Computed values

According to rSCAN, Al₂In (P3̄m1, No. 164) (biaxial ε_∥ = -2%, (0001) plane) has a calculated energy band gap of 0.00 eV.

According to r2SCAN+rVV10, Ir2Cu2Al3 (I4mm) has a density of states within about 0.2 eV of the Fermi energy of 0.212 states/eV per atom.

At the SG4 level, InGeP (P3m1, No. 156) (biaxial ε_∥ = -1.5%, (0001) plane) shows an elastic strain energy of 5.152 meV atom⁻¹ and a direction-averaged in-plane stress σ_ip (positive for tension) of -2.217 GPa.

According to r2SCAN meta-GGA, ZnH₁₂TeO₉ (R3, No. 146) (pressurized to 3 GPa) has an average electron effective mass of 1.55 mₑ.

According to MS-PBEl, BaZnO2 (P3121) (+2% uniaxial strain along [0001]) has a calculated energy band gap of 2.67 eV.

At the PET-OMat-S (machine-learned potential) level, GdRbTe₂ (R3̄m, No. 166) shows a formation energy per atom of -1.42 eV/atom.

According to r2SCAN+D3(BJ), TlLiO (P6₃mc, No. 186) has a formation energy per atom of -1.24 eV/atom.

When GaAgTe2 (chalcopyrite, I-42d) at ambient pressure is measured, the band gap is 1.32 eV (300 K). At the HSE06 hybrid DFT level, chalcopyrite GaAgTe₂ (pressurized to 2 GPa) shows a calculated min. direct gap of 1.335 eV.